Within DFT-HSE06, C₉H₁₀EuNO₁₂ (P1̄) is found to have a calculated band gap of 2.94 eV.
Within DFT-HSE06, AlIrCl₆ (C2) is found to have a calculated band gap of 3.75 eV.
LaAg₃P₂S₈ (C2/c) was studied in DFT-r2SCAN, where its calculated band gap equals 2.30 eV.
Within DFT-HSE06, CoGaCr4S8 (F-43m) is found to have a calculated band gap of 0.80 eV.
Cs₃AlO₃ (P2₁/c) was studied in DFT-HSE06, where its calculated band gap equals 3.77 eV.
Sc4MgGe4 (Pnma) was studied in DFT-r2SCAN, where its calculated band gap equals 0.00 eV.
SrNb₁₀SiO₁₉ (P6₃) was studied in DFT-HSE06, where its calculated band gap equals 1.18 eV.
Within DFT-HSE06, PbSb₂Te₄ (R3̄m) is found to have a calculated band gap of 0.61 eV.